DFT results

Zr₃W₃Al₂C₄ in P3m1 by vdW-DF-cx -> ΔEf -0.51 eV per atom